| Compound | Symmetry | Theory | Colour CIELAB (L*) | Colour CIELAB (a*) | Colour CIELAB (b*) | Colour CIELAB (C*) |
|---|---|---|---|---|---|---|
| Sc8PSe3S4 | R-3m, rhombohedral | r²SCAN | 67 | 12 | 40 | 41 |
| CaMg9Pd3 | C2/m | r²SCAN | 91 | -2 | 11 | 12 |
| YRu2Zn2C | P4/mmm | r²SCAN | 77 | -2 | 4 | 5 |
| Sr2PtIrN2 | Pmmm, orthorhombic | r²SCAN | 69 | 12 | 7 | 14 |